Calculated properties

| compound | symmetry | functional | colour CIELAB (L*) | colour CIELAB (a*) | colour CIELAB (b*) | colour CIELAB (C*) |
|---|---|---|---|---|---|---|
| Sc3Ni2PdSn3 | P-62m | DFT-r2SCAN | 78 | -3 | 2 | 4 |
| orthorhombic Ni4LaSi | Cmmm | DFT-r2SCAN | 80 | 0.00 | 6 | 6 |
| tetragonal SnAuMg2La | I4mm | DFT-r2SCAN | 79 | 4 | 0.00 | 4 |
| rhombohedral BiSnNi | R-3m | r2SCAN+rVV10 | 80 | -2 | 1 | 2 |
| trigonal BiTiHfP | P-3m1 | DFT-r2SCAN | 74 | 2 | -1 | 2 |
| Ti5Ni2Ge | I4/mcm | DFT-r2SCAN | 76 | 3 | -3 | 4 |
| orthorhombic Pd4Y | Imma | DFT-r2SCAN | 78 | 1 | 1 | 1 |
| orthorhombic CuNi3La3 | Cmcm | DFT-r2SCAN | 80 | 0.00 | 0.00 | 0.00 |
| MgIn4Sn3 | Immm | DFT-r2SCAN | 94 | 0.00 | 0.00 | 0.00 |
| orthorhombic In4Ni4La3 | Immm | DFT-r2SCAN | 81 | -3 | 2 | 4 |
| rhombohedral Al2ZnCu4Zr | R-3m | DFT-r2SCAN | 78 | -2 | 3 | 4 |
| C15 Ir2Tm | - | DFT-r2SCAN | 85 | 1 | 0.00 | 1 |
| tetragonal NiLaGeSi2 | I4mm | DFT-r2SCAN | 80 | 0.00 | 2 | 2 |
| orthorhombic MoScGe | Pnma | DFT-r2SCAN | 77 | 1 | 0.00 | 1 |
| trigonal Hf3N2 | P-3m1 | DFT-r2SCAN | 77 | -5 | -5 | 7 |
| orthorhombic AgCu3 | Cmcm | DFT-r2SCAN | 86 | 2 | 10 | 10 |